Calculations on an O-vacancy defect with NH added, near the a-SiO2/a-InGaZnO4 heterointerface (3.3 Å into the amorphous InGaZnO4 from interface 1) with HSE06 (remark: one site in one model; includes a wider rearrangement of the stack; a lower structure may be missing; the passivant doesn't stay bonded at the defect; an unsure charge correction; not checked against measurements) yield an Eb (positive if bound) relative to an isolated NH radical at fixed charge +2 of 1.77 eV, a binding energy with respect to a gas-phase NH radical (positive when bound) for EF at the valence band edge of amorphous InGaZnO4 of 4.64 eV and an energy required to remove the bound NH as a free radical with the electron chemical potential at mid-gap of amorphous InGaZnO4 of 2.02 eV.

Calculations on an O vacancy with added NH near the interface of amorphous HfO2 on amorphous In2O3 (2.0 Å into the amorphous HfO2 from interface 1) with r2SCAN (remark: one site in one model; a lower structure may be missing; the passivant doesn't stay bonded at the defect; includes a wider rearrangement of the stack; not checked against measurements) yield an Eb (positive if bound) relative to an isolated NH radical at fixed charge +2 of 2.48 eV, a binding energy with respect to a gas-phase NH radical (positive when bound) for EF at the valence band edge of amorphous In2O3 of 4.47 eV and an energy required to remove the bound NH as a free radical with the electron chemical potential at mid-gap of amorphous In2O3 of 3.34 eV.

Calculations on an O-vacancy defect with NH added, near the a-Al2O3/a-InGaZnO4 heterointerface (0.2 Å into the amorphous InGaZnO4 from interface 1) with HISS (remark: one site in one model; not checked against measurements) yield an Eb (positive if bound) relative to an isolated NH radical at fixed charge +1 of 3.47 eV, an Eb (positive if bound) relative to an isolated NH radical at fixed charge 0 of 4.49 eV and a binding energy with respect to the gas-phase NH radical (positive when bound) for EF at the conduction band edge of amorphous InGaZnO4 of 4.49 eV.